DFT results

wurtzite ZnTe in P63mc
functional: BLYP
c33: 73.75 GPa
c44: 14.31 GPa
νH: 0.291
vL (polycrystal): 3.536 km s⁻¹
transverse wave speed cT in a polycrystalline solid: 1.918 km s⁻¹
Debye temperature (elastic): 200.7 K
observed: ZnTe (F-43m): Poisson's ratio 0.31, longitudinal speed of sound 3.8 km/s (298 K); ZnTe (zincblende, F-43m): Debye temperature 223 K (from elastic constants, low-temperature limit)

wurtzite MgTe
functional: DFT (PBEsol)
c33: 56.23 GPa
c44: 9.85 GPa
νH: 0.362
vL (polycrystal): 3.687 km s⁻¹
transverse wave speed cT in a polycrystalline solid: 1.717 km s⁻¹
Debye temperature (elastic): 178.7 K

ordered Ge0.25Si0.75 in P-4m2, #115
functional: WC
c33: 141.5 GPa
c44: 69.86 GPa

CdSnO3 in R32
functional: PBE+D3
c33: 189.8 GPa
c44: 48.95 GPa
νH: 0.341
vL (polycrystal): 5.469 km s⁻¹
transverse wave speed cT in a polycrystalline solid: 2.684 km s⁻¹
Debye temperature (elastic): 377.1 K
observed: CdSnO3 (perovskite structure, Pnma): longitudinal speed of sound 6.33 km/s (polycrystal), transverse speed of sound 3.38 km/s (polycrystal)